DFT results

crystal & system & method & remark & interstitial segregation energy from bulk MoSi2 at the lowest-energy segregation site (negative if exothermic) [eV] \\
\hline
B interstitial at the coincidence-lattice interface between tetragonal-phase MoSi2(110) and Ti(0001) & one solute atom per 0.71 nm², with Ti strained 2.8% and 2.5% to fit a 4:9 surface-cell match at 0.1° rotation & RPBE & not checked against measurements; an idealized interface, with no sites tried inside the Ti; a lower, rearranged form isn't counted & -2.04 \\
interstitial B at the coincidence interface of tetragonal MoSi2(110) with two sheets of graphene & one solute in every 0.71 nm², 4:13 surface cells coincident, 13.9° twist, graphene lattice strained by 2.1% and 1.8% & r²SCAN+rVV10 & not checked against measurements; an idealized interface, with no sites tried inside the graphene & -1.46 \\